{"formula": "La4P2SbSe", "sg": "P2/m", "xc": "r²SCAN+rVV10", "La 5d orbital occupancy per atom": 2.0, "La 4f orbital occupancy per atom": 0.2, "barycentre of the filled part of the La 4f band referenced to the Fermi energy [eV]": -2.11, "Sb 5s orbital occupancy per atom": 1.5, "barycentre of the filled part of the Sb 5s band referenced to the Fermi energy [eV]": -8.91, "Sb 5p orbital occupancy per atom": 3.7}
{"formula": "Au4Ga2Mg3", "sg": "C2/m", "xc": "DFT (r2SCAN)", "C_abs/V of a small sphere in water (400–700 nm) [μm²/μm³]": 16, "C_abs/V of a small sphere in water (700–1350 nm) [μm²/μm³]": 2.5}
{"formula": "FrNO2", "sg": "P3_121", "xc": "r²SCAN with spin–orbit coupling", "valence-band spin splitting [meV]": 6, "linear-in-k valence-band spin-splitting parameter [eV Å]": 0.06, "SOC-induced conduction-band spin splitting [meV]": 3}
{"formula": "Li4NiTaO6", "sg": "C2", "xc": "r²SCAN+U shifted to the HSE06 gap", "calculated E_onset − Eg [eV]": 0.25, "direct absorption onset at α = 10 μm⁻¹ [eV]": 3.24, "direct contribution to the absorption coefficient at 589 nm [per μm]": 0.00, "photovoltaic efficiency limit of a 0.5 μm film from direct optical transitions [%]": 6.4}
{"formula": "Ba2YPt4Sn3", "sg": "P-4m2", "xc": "DFT (r2SCAN)", "mean Bader charge on barium atoms [e]": 1.28, "mean Bader charge on yttrium atoms [e]": 1.66, "mean Bader charge on platinum atoms [e]": -1.33, "mean Bader charge on tin atoms [e]": 0.36}
{"formula": "BiBr8CsZn2", "sg": "R-3", "xc": "r²SCAN+rVV10", "hole effective mass mh* in the (001) plane [m_e]": 4.4, "effective hole mass along the crystallographic c axis [m_e]": 45}
{"formula": "Cl8Ge2InK", "sg": "P-1", "xc": "r²SCAN+rVV10", "electric field gradient Vzz at K [×10²¹ V/m²]": -1.90, "asymmetry parameter of the electric field gradient at K": 0.33, "magnitude of e²qQ/h at the K site [MHz]": 2.77, "highest K NQR frequency [MHz]": 1.41, "electric field gradient Vzz at In [×10²¹ V/m²]": -13.3, "asymmetry parameter of the electric field gradient at In": 0.17}
{"formula": "C6H6KNaO7", "sg": "P-1", "xc": "r²SCAN+rVV10", "ΔHf [eV per atom]": -1.01}
{"formula": "MgRh6Ge3P", "sg": "P-6m2", "xc": "DFT (r2SCAN)", "B0 [GPa]": 199}
{"formula": "As3Ca4", "sg": "I-43d", "xc": "r²SCAN+rVV10", "remark": "metallic, and in good metals electrons carry most of the heat", "Pugh's ratio B/G": 1.88, "speed of sound (longitudinal) [km/s]": 4.86, "S-wave velocity VS [km/s]": 2.71, "mean sound velocity vm [km/s]": 3.02, "Debye temperature [K]": 307, "glass limit of κ_lat [W/(m·K)]": 0.67}
{"formula": "CoO6TeW", "sg": "P2_12_12", "xc": "r²SCAN+U+rVV10", "Pugh's ratio B/G": 2.16, "speed of sound (longitudinal) [km/s]": 4.26, "S-wave velocity VS [km/s]": 2.28, "mean sound velocity vm [km/s]": 2.55, "Debye temperature [K]": 324, "glass limit of κ_lat [W/(m·K)]": 0.90}
{"formula": "Ag2La8Rh", "sg": "C2/m", "xc": "DFT (r2SCAN)", "g(EF) [per eV per atom]": 0.97}